Simulation summary

Si₃N₄/Al₀.₂₅Ga₀.₇₅N (polar faces), N atom (bonded to 3 Si at 1.68 to 1.82 Å; 2.8 Å from the defect's centre; 5.1 Å into the amorphous Si3N4 from the interface at the metal face (0001) of Al0.25Ga0.75N) at an N dangling bond (backed by two Si) (charge -1; 3.2 Å into the amorphous Si3N4 from the interface at the metal face (0001) of Al0.25Ga0.75N) in a stack
functional: PBEsol ΔSCF on HSE06 geometries
remark: atoms' shifts narrowly missed their lab check; one small model of the interface; the defect has rebonded away from its first site; includes this model's interface dipole
ΔEB(N 1s) with respect to the mean EB inside the Al₀.₂₅Ga₀.₇₅N without the defect: -0.18 eV
initial-state N 1s CLS vs. the mean line of the defect-free Al₀.₂₅Ga₀.₇₅N interior: -0.77 eV
final-state contribution to the N 1s binding-energy shift relative to the mean line inside defect-free Al₀.₂₅Ga₀.₇₅N: 0.59 eV

wurtzite AlN, interstitial Mo atom (Moᵢ), charge state 0, orientational average
functional: HSE06 (partly with r2SCAN force constants) + T-matrix and Boltzmann transport
remark: the same calculation in r2SCAN missed its lab check; from a small supercell, whose images affect the defect strongly
n_defect for a 10% reduction in κL at room temperature: 4e+18 cm⁻³
n_defect for a 50% reduction in κL at room temperature: 4.7e+19 cm⁻³

monoclinic HfO₂ (P2₁/c, #14), F–vacancy defect pair (F_O–Va_O), at O sites with 4 Hf neighbors (average 2.20 Å) and 3 Hf neighbors (average 2.08 Å), spin moment 0 μB in the -1 charge state and 1 μB in the -2 charge state
functional: r²SCAN
remark: a lower electronic state was found; one charge would lose its carrier to a band; the host also self-traps holes; such values missed their lab check
luminescence band width at 0 K for capture of a hole by the defect with charge -2: 0.43 eV

gaseous CrO⁻, sextet, anion of: chromium monoxide
functional: r2SCAN-D4//ωB97X-D3(BJ)
remark: a ground state's spin is unsure
ΔE_elec (quartet − sextet): 0.37 eV

free sheet of graphene, one impact of a neutral 35 eV Ar atom, incidence ⊥ surface, two top-layer C atoms 1.10 and 1.11 Å off the incident axis, slab T = 0 K, depth from the top host atom (+ below, − above)
functional: r2SCAN molecular dynamics
remark: one trajectory, not a mean
potential energy gain after 62.1 fs: 18.08 eV
potential energy gain after 86.9 fs: 16.40 eV
potential energy gain after 110.3 fs: 14.48 eV
potential energy gain after 151 fs: 15.27 eV

dissociation of an isolated NiOBr molecule into NiBr and O⁻ upon capture of a free electron
functional: CCSD(T)//ωB97X-D3(BJ)
remark: not checked against measurements
thermochemical threshold Eth(0 K): 2.06 eV

RuF + O⁺ + 2e⁻ channel in the electron ionization of gas-phase RuOF
functional: ωB97M-V//ωB97X-D3(BJ)
remark: not checked against measurements; a ground state's spin is unsure
thermochemical threshold Eth(0 K): 18.69 eV

reduced-density amorphous InGaZnO₄ (ρ = 5.53 g cm⁻³), H atom (neighbours Zn at 1.78 Å (which has 4 O), Zn at 1.80 Å (4 O); nearest O at 2.46 and 2.51 Å) with the most spin in its sphere at interstitial H (charge 0; as H on metal; nearest metals Zn at 1.8 Å, Zn at 1.8 Å, Zn at 2.5 Å, Zn at 2.6 Å and Ga at 2.8 Å)
functional: LAK on r2SCAN geometries
remark: a learned potential made the glass; the structure isn't a minimum in HSE06; this form is never the stable one in HSE06
¹H isotropic hyperfine coupling constant: 727 MHz
A_min(¹H) (hyperfine principal value of smallest magnitude): 725 MHz
A_mid(¹H) (hyperfine principal value of intermediate magnitude): 727 MHz
largest-magnitude eigenvalue of the ¹H hyperfine matrix: 728 MHz

Σ9 (221)[1-10] symmetric tilt grain boundary in rock-salt TiN
functional: RPBE
remark: not checked against measurements
work of separation, W_sep: 2.31 J/m2

HfCp2Me2 adsorbed on amorphous SiO2 with 4.1 F per nm², adsorbed without dissociation, 0.69/nm²
functional: ωB97M-V//r2SCAN+rVV10
remark: not checked against measurements; one small patch, and a learned potential made the glass; the surface is metastable, as it has a lower form
Ead (negative values indicate attraction to the surface): -0.78 eV

dissociative ionization of gaseous LaH by electron impact to give La + H⁺ + 2 e⁻
functional: B2GP-PLYP-D3(BJ)//ωB97X-D3(BJ)
remark: not checked against measurements; includes a large, rough spin-orbit shift; spin-contaminated; an atom's spin-orbit lowering may be too small
thermochemical threshold Eth(0 K): 16.17 eV

reaction Ru(PhEt)(chd)(g) + 4 N2H4(g) → Ru(s) + C6H6(g) + 8 HCN(g) + 10 H2(g), PhEt: ethylbenzene, chd: 1,3-cyclohexadiene
functional: optB88-vdW//rev-vdW-DF2
remark: this method missed its lab check, putting depositions too far uphill
ΔE_elec of reaction: 8.72 eV
reaction Gibbs energy at 200 °C with all gaseous species at partial pressures of 1 bar: -3.47 eV
reaction Gibbs energy at 300 °C with all gaseous species at partial pressures of 1 bar: -5.43 eV
reaction Gibbs energy at 400 °C with all gaseous species at partial pressures of 1 bar: -7.43 eV

F-terminated m-ZrO₂(1̄11) (18.0 F nm⁻²), reaction Zr* + 4 F* + 2 NH3(g) → Zr vacancy + ZrF4(NH3)2(g) at a top Zr atom (originally bonded to already come out onto the surface, 6.4 Å from its site, and has 6 F), after surface restructuring, in a cell of 1.33 nm²
functional: ωB97M-V//r2SCAN+rVV10
remark: not checked against measurements; the surface has many rebuilt forms, and lower ones may exist; the surface is metastable, as it has a lower form
overall reaction energy, normalized per atom removed: 0.63 eV

adsorbed Si₂Cl₆ on a bare monoclinic ZrO₂ (1̄11) surface, coverage 0.75 per nm², reacted: split into Si2Cl4 (on O and Zr) and 2 × Cl (on Zr), 2 Si-Cl bonds opened
functional: RPBE-D3//r2SCAN+rVV10
remark: not checked against measurements; other products may be lower
adsorption energy with surface reaction, referenced to the gas-phase molecule (exothermic negative): -3.22 eV

clean Si(111)-2×2 with adatoms, band of the Si-H stretch of SiH bonded to four Si (one mode per cell) at the reacting site after the step Si2H6(g) → Si2H5* + H* (at an adatom and the nearest rest atom (bare Si and bare Si)), slab model with a cell area of 1.5 nm²
functional: GGA-PBEsol
remark: the product may have lower forms
mean bond length ⟨r⟩ of the stretching bonds: 1.512 Å

one Nb atom on a free-standing trigonal-prismatic (1H) WS₂ monolayer missing one S atom from its upper face
functional: RPBE on r2SCAN+rVV10 geometries
remark: not checked against measurements; from below, a trap on the path costs more to leave
penetration barrier from above, relative to the landing site: 4.32 eV
energy barrier for penetration through the sheet from below, measured from the landing site: 1.59 eV